Computed values

Calculations on TiIr3Si3Ge (Pm, #6) with SevenNet-0 (machine-learned potential) (remark: doubtful: it relaxed to a cell whose proportions differ from the given one's by over 8%) yield a shear modulus (Hill average) of 26.12 GPa and a Young's modulus (Hill average) of 72.27 GPa.
With EAM (force field), we obtain for CuZr (Pm-3m) a shear modulus (Hill average) of 40.52 GPa, a Young's modulus (Hill average) of 108.2 GPa, an elastic constant C11 of 134.2 GPa, an elastic constant C12 of 97.29 GPa, an elastic constant C44 of 68.10 GPa and a Poisson's ratio (Hill average) of 0.335. When CuZr (amorphous) is measured, the shear modulus is 28.7 GPa (ultrasonic velocity), the Young's modulus is 85.3 GPa (293 K) and the Poisson's ratio is 0.39 (ultrasonic velocity).
Calculations on Sc5Nb (Pmm2) with PET-OMAD-S (machine-learned potential) yield a shear modulus (Hill average) of 32.05 GPa and a Young's modulus (Hill average) of 82.38 GPa.
With PET-OMAD-S (machine-learned potential), we obtain for ZrTaSi2 (Pmc2_1, #26) a shear modulus (Hill average) of 98.45 GPa and a Young's modulus (Hill average) of 245.8 GPa.
Calculations on MgCuZn2O4 (Cm, #8) with MACE-MPA-0 (machine-learned potential) yield a shear modulus (Hill average) of 32.86 GPa, a Young's modulus (Hill average) of 90.33 GPa, a Poisson's ratio (Hill average) of 0.374, a longitudinal speed of sound in a polycrystal of 5.846 km/s, a transverse speed of sound in a polycrystal of 2.619 km/s and an elastic Debye temperature of 381.6 K.
Calculations on NaAuCl2 (P4/mmm) with WC yield a shear modulus (Hill average) of 6.91 GPa, a Young's modulus (Hill average) of 19.83 GPa, an elastic constant C11 of 58.86 GPa, an elastic constant C12 of 54.53 GPa, an elastic constant C13 of 36.22 GPa and an elastic constant C33 of 83.25 GPa.
With DFT (PBEsol), we obtain for YSc2GaN4 (R-3m, #166) (fixed YSc2InN4 cell) a shear modulus (Hill average) of 46.55 GPa, a Young's modulus (Hill average) of 126.3 GPa, an elastic constant C11 of 286.4 GPa, an elastic constant C12 of 104.5 GPa and an elastic constant C13 of 51.98 GPa.
With PET-OMat-S (machine-learned potential), we obtain for CuNiSe2 (P3m1, #156) a shear modulus (Hill average) of 19.19 GPa, a Young's modulus (Hill average) of 53.16 GPa, an elastic constant C11 of 108.8 GPa, an elastic constant C12 of 80.75 GPa, an elastic constant C13 of 50.81 GPa and an elastic constant C33 of 116.3 GPa.
With DFT (PBEsol), we obtain for La6AgIn (P-6m2, #187) a shear modulus (Hill average) of 13.34 GPa, a Young's modulus (Hill average) of 36.21 GPa, an elastic constant C11 of 64.63 GPa, an elastic constant C12 of 34.97 GPa, an elastic constant C13 of 27.05 GPa and an elastic constant C33 of 71.78 GPa.
Calculations on InB5N6 (P3m1, #156) with MACE-MPA-0 (machine-learned potential) yield a shear modulus (Hill average) of 150.9 GPa, a Young's modulus (Hill average) of 375.1 GPa, an elastic constant C11 of 554.6 GPa, an elastic constant C12 of 116.0 GPa, an elastic constant C13 of 112.2 GPa and an elastic constant C33 of 414.0 GPa.
Calculations on β-MoSi2 (P6222) with DFT (PBEsol) yield a shear modulus (Hill average) of 159.0 GPa, a Young's modulus (Hill average) of 385.0 GPa, an elastic constant C11 of 435.5 GPa, an elastic constant C12 of 80.56 GPa, an elastic constant C13 of 130.8 GPa and an elastic constant C33 of 442.2 GPa. Measurements on MoSi2 (I4/mmm) find a Young's modulus of 400 GPa (298 K). Measurements on MoSi2 (tetragonal, I4/mmm) find a shear modulus of 162.9 GPa (298 K, about 95% dense, 5.966 g/cc).
With MACE-MPA-0 (machine-learned potential), we obtain for Mo2Cr2CN3 (P-3m1, #164) a shear modulus (Hill average) of 171.5 GPa, a Young's modulus (Hill average) of 448.4 GPa, a highest zone-centre vibration of the computed cell of 657.4 cm⁻¹ and an energy relative to the P3m1 order of -1.889 meV/atom.
With SevenNet-0 (machine-learned potential), we obtain for SnGeSi2O8 (C2) a shear modulus (Hill average) of 23.85 GPa, a Young's modulus (Hill average) of 49.24 GPa, a Poisson's ratio (Hill average) of 0.032, a longitudinal speed of sound in a polycrystal of 3.937 km/s, a transverse speed of sound in a polycrystal of 2.737 km/s and an elastic Debye temperature of 349.2 K.
With MACE-MPA-0 (machine-learned potential), we obtain for Mg6SnO7 (R-3m, #166) a shear modulus (Hill average) of 60.12 GPa, a Young's modulus (Hill average) of 157.8 GPa, an elastic constant C11 of 265.8 GPa, an elastic constant C12 of 87.04 GPa, an elastic constant C13 of 64.78 GPa and an elastic constant C33 of 298.6 GPa.
With EAM (force field), we obtain for Au7Cu (C2/m, #12) a shear modulus (Hill average) of 12.23 GPa and a Young's modulus (Hill average) of 35.87 GPa.
Calculations on ordered Ga0.8Al0.2P0.2As0.8 (R3m, #160) with GFN1-xTB (tight binding) yield a shear modulus (Hill average) of 30.96 GPa, a Young's modulus (Hill average) of 79.07 GPa, an elastic constant C11 of 106.5 GPa, an elastic constant C12 of 39.07 GPa, an elastic constant C13 of 32.41 GPa and an elastic constant C33 of 111.5 GPa.
With MACE-MPA-0 (machine-learned potential), we obtain for rhombohedral elemental antimony a shear modulus (Hill average) of 15.35 GPa, a Young's modulus (Hill average) of 40.44 GPa, an elastic constant C11 of 71.28 GPa, an elastic constant C12 of 25.14 GPa, an elastic constant C13 of 27.31 GPa and an elastic constant C33 of 41.29 GPa. In experiments on it, the shear modulus is 19.8 GPa, the Young's modulus is 77.9 GPa (as-cast), the C11 is 99.4 GPa (single crystal, 298 K), the C12 is 34.5 GPa (single crystal, 295 K), the C13 is 29.2 GPa (single crystal, 295 K) and the C33 is 42.7 GPa (trigonal, single crystal, 298 K, adiabatic).
Calculations on BaPbSn2O6 (P4/mmm) with DFT (PBEsol) yield a shear modulus (Hill average) of 89.76 GPa, a Young's modulus (Hill average) of 226.0 GPa, an elastic constant C11 of 282.7 GPa, an elastic constant C12 of 94.85 GPa and an elastic constant C13 of 90.87 GPa.
Calculations on Ni3Sn2Sb2 (C2/m, #12) with PET-OMat-S (machine-learned potential) yield a shear modulus (Hill average) of 39.18 GPa, a Young's modulus (Hill average) of 103.3 GPa, a Poisson's ratio (Hill average) of 0.318, a longitudinal speed of sound in a polycrystal of 4.171 km/s, a transverse speed of sound in a polycrystal of 2.155 km/s and an elastic Debye temperature of 271.7 K.
Calculations on ZrCo2 (Fd-3m, #227) with SevenNet-0 (machine-learned potential) yield a shear modulus (Hill average) of 44.97 GPa, a Young's modulus (Hill average) of 123.8 GPa, an elastic constant C11 of 218.8 GPa, an elastic constant C12 of 140.8 GPa, an elastic constant C44 of 49.45 GPa and a Poisson's ratio (Hill average) of 0.376. In the lab, it shows a C11 of 233 GPa.
With PET-OMat-S (machine-learned potential), we obtain for CaGeP2 (P3m1, #156) a shear modulus (Hill average) of 6.48 GPa, a Young's modulus (Hill average) of 18.42 GPa, an elastic constant C11 of 43.25 GPa, an elastic constant C12 of 30.97 GPa, an elastic constant C13 of 29.76 GPa and an elastic constant C33 of 111.2 GPa.
With SevenNet-0 (machine-learned potential), we obtain for Ru2Co3Zn5 (P-6m2, #187) a shear modulus (Hill average) of 18.73 GPa, a Young's modulus (Hill average) of 53.13 GPa, an elastic constant C11 of 189.7 GPa, an elastic constant C12 of 147.9 GPa, an elastic constant C13 of 66.95 GPa and an elastic constant C33 of 116.1 GPa.
With DFT (PBEsol), we obtain for MgCdTe2 (I-42d) a shear modulus (Hill average) of 12.55 GPa, a Young's modulus (Hill average) of 33.99 GPa, an elastic constant C11 of 48.60 GPa, an elastic constant C12 of 33.80 GPa and an elastic constant C13 of 33.65 GPa.
With MACE-MPA-0 (machine-learned potential), we obtain for Ga2AlSbAs2 (Imm2, #44) a shear modulus (Hill average) of 28.40 GPa and a Young's modulus (Hill average) of 73.07 GPa.